Computed values

Ni3CuAl2 (space group P3m1)
functional: PET-OMat-S (machine-learned potential)
formation energy from the elements: -0.06 eV/atom

Zr2Sn3S4Se6 (space group P3m1)
functional: PBEsol0
calculated bandgap energy: 1.58 eV

In5As2Sb3 (space group I-4m2)
functional: DFT (PBEsol)
formation energy from the elements: -0.10 eV/atom

RbAg2RhF6 (space group R-3), +0.8% biaxial strain in the (11-20) plane
functional: DFT (PBEsol)
remark: without LO-TO splitting
highest optical phonon frequency at Γ: 499 cm⁻¹

Pt2B (space group P63/mmc)
functional: OFR2
atomic volume: 12.7 Å³ per atom

CaPbCdO2Cl2 (space group Cm)
functional: DFT (PBEsol)
incompressibility: 44 GPa

Nb3VP4 (space group P3m1)
functional: DFT (PBEsol)
electronic DOS in a window of about ±0.2 eV centered on the Fermi energy: 0.606 states/eV per atom
G_Hill: 95.56 GPa
Hill-averaged Young's modulus: 244.7 GPa
elastic stiffness constant C11: 267.8 GPa
elastic stiffness constant C12: 111.3 GPa
elastic stiffness constant C13: 161.6 GPa

SrScPt2Ga2 (space group P-3m1)
functional: PET-MAD-S 1.6 (machine-learned potential)
atomic volume: 20.7 Å³ per atom

Y2CuTe (space group R3m), on the lattice of Y2PdTe
functional: r2SCAN+SOC
calculated bandgap energy: 0.00 eV

Nb5Cu (space group Cmmm)
functional: HSE06 hybrid DFT
formation energy from the elements: 0.08 eV/atom

Zn3CdS4 (space group Pm-3m)
functional: HSE06 hybrid DFT
Γ-point frequency of the computational cell's topmost phonon branch: 305.4 cm⁻¹

Sr2AgSb (space group R-3m)
functional: mBJ
remark: doubtful
hole effective mass (harmonic mean over directions): 0.103 mₑ

Cs2SrMnI6 (space group Fm-3m)
functional: DFT (PBEsol)
incompressibility: 19 GPa

CsRbLi4I6 (space group C2/m)
functional: PBEsol+D3(BJ)
atomic volume: 33.1 Å³ per atom

WSeTe (space group C2/m), -2% biaxial strain in the (100) plane
functional: HSE06+D3(BJ)
atomic volume: 21.3 Å³ per atom

Rb3KS2 (space group P-4m2)
functional: HSE06 hybrid DFT
atomic volume: 38.1 Å³ per atom

KMgBi (space group P4/nmm), at 8 GPa
functional: DFT (PBEsol)
remark: without LO-TO splitting
highest optical phonon frequency at Γ: 297 cm⁻¹

La4PdPtSi6 (space group C2)
functional: DFT-LDA
remark: doubtful: it includes the strain energy of another functional's geometry
formation energy from the elements: -0.94 eV/atom

LaCo2NiCu2 (space group Cccm)
functional: DFT (PBEsol)
atomic volume: 14.1 Å³ per atom

TaWN2 (space group P-6)
functional: MS0
formation energy from the elements: -0.55 eV/atom

Ti2WCu6 (space group P6/mmm)
functional: PET-MAD-S 1.6 (machine-learned potential)
remark: without LO-TO splitting
highest optical phonon frequency at Γ: 268 cm⁻¹

IrPdCuAl (space group F-43m), +1% uniaxial strain along [110], other dimensions held
functional: MACE-MPA-0 (machine-learned potential)
strain-induced change in total energy: 1.251 meV per atom
axial stress under uniaxial loading (tensile positive): 2.889 GPa

kesterite Ag2ZnSiS4
functional: SevenNet-0 (machine-learned potential)
formation energy from the elements: -0.49 eV/atom

LaYO2 (space group R-3m), at 1.5 GPa
functional: r2SCAN meta-GGA
ΔV/V: -1.487 %